Computed values

When the intermediate in the aqueous cleavage of the Ge-O bond of Ge(OH)3-OGe(OH)3 (a cluster model of GeO2) by OH⁻ (2 further explicit waters, etchant at 1 mol/L, associative path; at this point: adduct) is calculated with B3LYP-D4/C-PCM, the Ge-O bond distance (bond to the leaving group) is 1.920 Å.
When transition state 2 of the aqueous-phase Ge(OH)-OGeOH + HF reaction (Ge–O scission, cluster model of GeO) (3 further explicit waters, etchant at 1 mol/L, associative path; at this point: 2 H transfers) is calculated with B3LYP-D4/C-PCM, the Ge-O bond distance (bond to the leaving group) is 1.906 Å and the imag. freq. (abs. value) is 421 cm^-1.